| Compound | Space group | Case | Functional | Remark | Result |
|---|---|---|---|---|---|
| rutile stannic oxide | P42/mnm | point defect Sc_Sn, ground-state configuration in each charge state | HSE | not checked against measurements | lowest principal value of the elastic dipole (positive if it expands the crystal) (charge -1, Fermi level at the valence band top) 1.2 eV; middle principal value of the elastic dipole (positive if it expands the crystal) (charge -1, Fermi level at the valence band top) 2.9 eV; highest principal value of the elastic dipole (positive if it expands the crystal) (charge -1, Fermi level at the valence band top) 5.2 eV |
| a-InGaZnO4 (cooling rate 3 K/ps) | - | O atom (bonded to 2 Ga and 2 Zn; 3.10 Å from the defect) at an O vacancy (charge 0; the missing O was bonded to 2 In and 1 Ga; nearest metals In at 1.4 Å, In at 2.3 Å, Ga at 2.4 Å, In at 3.1 Å and Zn at 3.2 Å) | r²SCAN | not checked against measurements; a learned potential made the glass; with the core hole its sign may differ | initial-state O 1s binding-energy shift (relative to its element's mean in the defect-free film) 0.47 eV; initial-state O 1s binding-energy shift (relative to the same atom without the defect) 0.35 eV |
| Si(111) with a full monolayer of OH groups in on-top sites | - | band of the Si-O stretch of O bonded to Mo and Si (mixed with the Mo-O stretch of O bonded to Mo and Si; motion of the slab's own bonds; one mode per cell) at the reacting site after the step O-H* + MoO2Cl2 → O-MoO2Cl* + HCl, supercell cross-section 1.2 nm² | rev-vdW-DF2 | an idealized termination; the product may have lower forms | mean length of the stretching bonds 1.716 Å |
| (CH3)3CNH2 on Ru(0001) at an initial Cp coverage of 1.9 nm⁻² | - | cell cross-section 1.59 nm^2 | r2SCAN+rVV10//rev-vdW-DF2 | the same calculation in rev-vdW-DF2 missed its lab check on clean surfaces | adsorption energy (negative if bound) -1.22 eV |
| amorphous mixed oxide of indium, gallium and zinc in the atomic proportions 4:2:3 | - | In atom (neighbours O at 2.09, 2.10, 2.11, 2.23 and 2.38 Å; nearest metal In at 3.33 Å; 7.32 Å from the defect) at an O vacancy holding one H (charge 0; as H on metal; the missing O was bonded to 3 In; nearest metals In at 2.1 Å, In at 2.2 Å, In at 2.3 Å, Ga at 3.0 Å and Zn at 3.4 Å) | r²SCAN | not checked against measurements; a learned potential made the glass; it may ionize in a larger cell; this method's Ga and In couplings were 30 to 70% too small in two measured radicals; the isotropic part lacks core polarization; this form is never the stable one in HSE06 | isotropic ¹¹⁵In hyperfine coupling 101 MHz; principal ¹¹⁵In hyperfine value (smallest in size) 101 MHz; principal ¹¹⁵In hyperfine value (middle in size) 101 MHz; principal ¹¹⁵In hyperfine value (largest in size) 102 MHz |
| thermal ALD of Mo on Mo(111) using MoO2I2 and NH3 | - | doses: 10 Pa for 2 s then 100 Pa for 10 s, with 5 s purges | a mean-field microkinetic model on r2SCAN+rVV10//rev-vdW-DF2 (worse than guessing on published processes) | this model missed its lab check; a real surface may go on oxidising; saturation is unsure, as dense layers rebuild the surface; no growth of Mo, with solid MoO2 favoured; that may be false, as this functional puts deposition too far uphill; the precursor alone deposits more if its residues can form a compound | net Mo growth per cycle (300 °C) 0.00 atoms/nm²; net Mo growth per cycle (400 °C) 0.018 atoms/nm² |
| conversion of the ring species cyclo[CH(O)CHCH2CH2CHCH]* to cyclo[CH(O)CHCHCH2CHCH]* with release of H* onto Ir(100) | - | - | rev-vdW-DF2 | not checked against measurements | reaction energy (each species adsorbed separately) -0.56 eV |
| 6-layer stack of BN in Ab Ca Ab Bc Ca Ab stacking | - | bottom-up stacking notation, uppercase anions | rev-vdW-DF2 | not checked against measurements; this method probably binds layers somewhat too strongly | interlayer binding energy (per interface) 21.42 meV/Å² |
| a shorted capacitor of polar (Pca21) Hf0.5Zr0.5O2 (001) between Pd(110) electrodes | - | 8 cation planes thick, ordered alloy, fcc Pd strained to fit the film, abrupt single-domain model, polarization counted from cubic fluorite | TASK on r2SCAN+rVV10 geometries | the same calculation in HSE06 missed its lab check; an electrode reconstructed | electron barrier (interface that the polarization points away from) 2.98 eV; electron barrier (interface that the polarization points toward) 3.47 eV; hole barrier (interface that the polarization points away from) 2.36 eV; hole barrier (interface that the polarization points toward) 1.86 eV |
| short-circuited Ir/o-Hf0.5Zr0.5O2/Ir heterostructure (polar Pca2_1 phase, all layers (111)-oriented) | - | 6 cation planes thick, ordered alloy, fcc Ir strained to fit the film, abrupt single-domain model, polarization counted from cubic fluorite, with 1/2 N added for each outermost cation at its top interface, polarized toward the top interface | r2SCAN+rVV10 | not checked against measurements | out-of-plane electric field in the film (negative if it opposes the polarization) 1.0 MV/cm |
| rutile (titania) | - | point defect Co_Ti, total magnetic moment 1 μB for q = 0 and 2 μB for q = -1, metastable configuration at q = -1 | r²SCAN | the same atoms are lower as another defect; a lower electronic state was found; depends on the cell's size; such energies were too low in their lab check | vertical emission energy if radiative (electron capture at charge 0) 0.65 eV |
| the gas-phase protolysis IrHF5 + H2 → IrH2F4 + HF | - | - | transition-state theory with Eckart tunneling on ωB97M-V//ωB97X-D3(BJ) | this method missed its lab check on rates; one step's saddle wasn't found in DFT; needs a change of spin, so may be far slower; a far lower saddle may exist; a path in another spin may be far faster; strong spin-orbit coupling is left out | log10 of the rate constant in cm³ molecule⁻¹ s⁻¹ (100 °C, doublet path, high-pressure limit) -31.3; log10 of the rate constant in cm³ molecule⁻¹ s⁻¹ (200 °C, doublet path, high-pressure limit) -27.4; log10 of the rate constant in cm³ molecule⁻¹ s⁻¹ (300 °C, doublet path, high-pressure limit) -24.6; log10 of the rate constant in cm³ molecule⁻¹ s⁻¹ (400 °C, doublet path, high-pressure limit) -22.6 |
| the reaction Hf(NH3)Br2* → Hf(HBr)(NH2)Br* on Hf/N-terminated HfN(100) | - | - | r2SCAN+rVV10//rev-vdW-DF2 | this method puts whole depositions too far uphill | reaction energy (each species adsorbed separately) 1.60 eV |
| layer of atomic N on the Mo/Si-terminated tetragonal MoSi2(110) surface | - | N areal density 9.3 atoms nm⁻² | rev-vdW-DF2 | this method missed its lab check on pure metals; the layer reconstructs the surface, and other reconstructions may be lower; metastable, as a structure with another adatom moved lies lower | mean adsorption energy per N atom (N taken from gaseous NH3 minus 3/2 H2, negative if exothermic) 0.23 eV |
| α-cristobalite SiO2(101) with 4.9 single silanols per nm² | - | band of the C-C stretch of CH3 bonded to C (mixed with the symmetric N-C stretch of CH2 bonded to C and N; rock of CH3 bonded to C; the 2nd highest in wavenumber of 3 such; one mode per cell) at the reacting site after the step O-H* + SiMe3(NEt2) → O-SiMe2(NEt2)* + CH4, 1.6 nm² cell | GGA-PBEsol | the product may have lower forms | mean length of the stretching bonds 1.518 Å |
| MgZn3Se4 (magnesium zinc selenide) | P-43m | point defect Si_Zn, ordered compound, μi set to the pure elements | HSE | not checked against measurements | formation energy with Fermi level in mid gap 2.04 eV; most stable charge with Fermi level in mid gap 2 e; formation energy with Fermi level at valence band top (charge +2) -0.60 eV; formation energy with Fermi level at valence band top (charge 0) 3.12 eV |
| hydroxylated monoclinic HfO2 (-111) facet with 2.3 terminal OH and 2.3 μ-OH groups per nm² | - | N atom (in C16H40N4Ta; bonded to 2 C and Ta; one of 2 alike) of reacted Ta(NtBu)(NEt2)3 (turned into C16H40N4Ta (with H from the slab, on O)), θ = 0.57 nm⁻² | HSE06 ΔSCF on r2SCAN+rVV10 geometries | not checked against measurements; other products may be lower | core-level N 1s binding-energy shift (relative to N bonded to 2 C and Ta in gaseous Ta(NtBu)(NEt2)3) -0.24 eV |
| amorphous Ga-Zn oxide (Ga:Zn = 5:1) | - | O atom (neighbours Ga at 1.81 Å (which has 4 O), Ga at 1.85 Å (5 O), Zn at 1.95 Å (4 O); 3.09 Å from the defect) at an O vacancy holding one H (charge 0; as H on metal; the missing O was bonded to 2 Ga and 2 Zn; nearest metals Zn at 1.8 Å, Ga at 1.9 Å, Ga at 2.0 Å, Zn at 2.2 Å and Ga at 3.3 Å) | LAK on r2SCAN geometries | not checked against measurements; a learned potential made the glass; it may ionize in a larger cell; this form is never the stable one in HSE06 | isotropic ¹⁷O hyperfine coupling -67.4 MHz; principal ¹⁷O hyperfine value (smallest in size) -56.8 MHz; principal ¹⁷O hyperfine value (middle in size) -57.3 MHz; principal ¹⁷O hyperfine value (largest in size) -88.2 MHz |
| interfacial La in the Mo(110)/Al2O3(0001) coincidence interface (alpha polymorph of Al2O3, Al-terminated) | - | one solute atom per 0.77 nm², with Al2O3 strained 2.4% and -3.9% to fit a 11:4 surface-cell match at 7.1° rotation | GGA-PBEsol | the same calculation in r2SCAN missed its lab check; an idealized interface, with no sites tried inside the Al2O3; the cell's two interfaces act on each other across the thin layer; a lower, rearranged form isn't counted | Rice-Wang change in the work of separation per solute atom (negative if embrittling) (solute on the Mo fracture surface) -1.93 eV |
| polar orthorhombic (Pca21) HfO2 with Na on 6.25% of the cation sites and compensating vacancies on 4.69% of the O sites | - | at zero stress, single quasirandom Hf30Na2O61 supercell without domain walls, tensor axes: 1 long axis, 3 along P (P = 0 in fluorite) | LDA | not checked against measurements; the polar phase is strongly distorted | elastic constant C44 69 GPa; elastic constant C55 68 GPa; elastic constant C66 91 GPa |
| unstrained Si0.25Ge0.75(001) with an overlayer of SiO2 | - | O atom (bonded to 2 Si at 1.62 to 1.67 Å with an angle of 119°; 3.1 Å from the defect's centre; 0.4 Å into the amorphous SiO2 from the interface) at a Ge dangling bond (backed by two Si and one Ge) (charge 0; spin moment 1 μB; 1.4 Å into the Si0.25Ge0.75 from the interface) in a stack | HSE06 ΔSCF | atoms' shifts narrowly missed their lab check; one small model of the interface; the alloy is an ordered stand-in; the mean of any spin-split line | core-level O 1s binding-energy shift (relative to the mean line inside the amorphous SiO2 without the defect) -1.37 eV |
| Ru segregated to the coincidence interface between Cu(111) and W(110) | - | areal solute density 1/1.11 nm⁻², commensurate 10:8 surface cells, θ = 5.3°, ε(W) = -0.3%, -2.3% | r²SCAN | not checked against measurements; an idealized interface, with no sites tried inside the W; the conductor would break within itself first | free-surface segregation energy from a substitutional site in bulk Cu (negative if bound) (solute on the Cu fracture surface) 0.13 eV |
| second intermediate in the aqueous cleavage of the Si-Si bond of SiH(SiH3)(OH)-SiH3 (a cluster model of silicon) by F⁻ with NH4⁺ | - | 3 further explicit waters, etchant at 1 mol/L, its parts already together, associative path; at this point: with the bond broken and a new group on the center | ωB97M-V/SMD//B3LYP-D4 | - | intrinsic atomic orbital charge on the central Si 1.26 e; intrinsic atomic orbital charge on the leaving Si -0.25 e; Si-F Wiberg bond order (new bond) 0.58 |
| Cl-covered Si0.5Ge0.5(100) surface (2×1, 1 Cl on each dimer atom) | - | etch step (*Si)2(*SiCl)GeCl + HCl(g) → (*Si)(*SiCl)GeCl2 + *SiH (HCl breaking the Ge-Si back bond), at the germanium atom that originally has one 2.16 Å Ge-Cl bond and 2.40, 2.41 and 2.46 Å Ge-Si bonds, losing the 2.41 Å bond, 1.22 nm² per cell | HSE06-D3(BJ)//r2SCAN+rVV10 with a ωB97M-V cluster correction | r2SCAN+rVV10 missed its lab check on barriers; a lower path may exist; one random arrangement of the alloy | activation barrier (from the adsorbed state) 2.28 eV; transition-state energy (relative to the separated reactants) 2.13 eV; reverse barrier 1.83 eV; overall barrier (largest rise from any state to a later one) 2.28 eV |
| Ti2AlC (titanium aluminum carbide) | P63/mmc | vacancy-mediated migration of Zr, substituting for Al, as a complex with a vacant Al site | RPBE on r2SCAN geometries | the same calculation in r2SCAN missed its lab check; an upper bound | activation energy of diffusion at a fixed vacancy concentration 0.84 eV |
| HfZrO4 | Pc | Sr on Hf's site, polar orthorhombic phase, Hf and Zr in alternate (001) planes, charge 0 | r²SCAN | - | Bader charge of O (one atom 3.4 Å from the defect's centre) -1.31 e; Bader charge of O (one atom 3.5 Å from the defect's centre) -1.32 e; Bader charge of Zr (mean over 4 atoms 3.6 Å from the defect's centre) 2.67 e; Bader charge of Hf (one atom 3.6 Å from the defect's centre) 2.66 e; Bader charge of Hf (one atom 3.7 Å from the defect's centre) 2.63 e; Bader charge of O (one atom 4.1 Å from the defect's centre) -0.75 e |
| amorphous In-Ga oxide (In:Ga = 2:1) | - | O atom (bonded to 2 In and 1 Ga; 2.84 Å from the defect) at an O vacancy holding two H (charge +2; as one H on metal and a hydroxyl; the missing O was bonded to 1 In and 2 Ga; nearest metals Ga at 1.8 Å, Ga at 2.0 Å, In at 2.6 Å, In at 3.3 Å and In at 3.3 Å) | LAK on r2SCAN geometries | such values missed their lab check; a learned potential made the glass; includes a lasting rearrangement of the glass | quadrupole coupling C_Q of ¹⁷O 2.93 MHz |
| the reaction Sc(Me-amd)Cp2* → Sc(cyclo[CCHCHCHCH])(Me-amd)(Cp)* + H* on Al/Sc-terminated Al3Sc(111) precovered with 2.5 CH3CH(CH2)CH3 per nm² | - | 2.03 nm² cell, Me-amd: N,N'-dimethylacetamidinate | r2SCAN+rVV10//rev-vdW-DF2 | the same calculation in rev-vdW-DF2 missed its lab check on clean surfaces' barriers; any barrier to entering the layer is left out | energy of the transition state relative to the gas-phase reactant 0.04 eV |
| (0001)-oriented SiC (4H polytype) with one OH bonded to each uppermost silicon atom | - | band of the rock of CH3 bonded to N (mixed with the antisymmetric N-C stretch of CH3 bonded to N; the lower in wavenumber of 2 such; 9 modes per cell) at the reacting site after the step O-H* + Hf(NMe2)4 → O-Hf(NMe2)3* + HNMe2, supercell cross-section 1.0 nm² | rev-vdW-DF2 | an idealized termination; the product may have lower forms | harmonic wavenumber (intensity-weighted mean) 1088 cm-1 |
| monoclinic ZrO2 | P21/c | C on O's site next to Sr on Zr's site, charge -1, spin 1/2, on the O site with 3 Zr at a mean 2.09 Å, about C1 symmetry, nucleus: Zr with 6 O at 2.04 to 2.32 Å and 1 C at 2.27 Å, 2.27 Å from the atom with the most spin | DD-PBE0 on HSE06 geometries | the isotropic part is numerically unsure by about 3 MHz; the isotropic part lacks core polarization | isotropic ⁹¹Zr hyperfine coupling a 13.1 MHz |
| GeO2 in the amorphous state | - | reaction Ge-O + NH3 → Ge-NH2 + H-O of one molecule with one Ge-O bond, representative site, bond 1.76 Å, attacked Ge O-coordinated at 1.74, 1.75, 1.76 and 1.77 Å, leaving O 2×Ge at 126° to the bond | r2SCAN+rVV10 | barely checked against measurements; a learned potential made the glass; other bonds change too; probably about 0.2 eV too low, to judge by coupled cluster on molecules; the highest of 2 saddles; includes the molecule's move from another atom, where it may react more easily; the attacked bond doesn't fully break; a higher saddle may lie on the way | activation barrier (from the molecule's lowest state beside the bond) 1.78 eV |
| amorphous oxide of In and Zn in the atomic ratio 1:2 | - | Zn atom (bonded to 3 O; to 4 O without the defect; 3.21 Å from the defect) at interstitial H (charge -1; as a hydroxyl; nearest metals Zn at 2.4 Å, Zn at 2.5 Å, In at 2.9 Å, Zn at 3.0 Å and In at 3.1 Å) | LAK on r2SCAN geometries | such values missed their lab check; a learned potential made the glass; it may ionize in a larger cell; metals trap two of the electrons, and in HSE06 such forms are almost never as stable as charge +1; includes a lasting rearrangement of the glass | quadrupole coupling C_Q of ⁶⁷Zn 50.1 MHz |